Computed values

aluminum nitride, Zn<sub>Al</sub>–Zr<sub>Al</sub> complex, charge -1, spin 1/2, about Cs symmetry, nucleus: Al with 4 N at 1.82 to 1.90 Å, 3.14 Å from the atom with the most spin, mean of 2 alike by r²SCAN on HSE06 geometries (remark: the isotropic part lacks core polarization) => isotropic ²⁷Al hyperfine coupling a 5.62 MHz, axial ²⁷Al hyperfine coupling b (A∥ = a + 2b) 0.94 MHz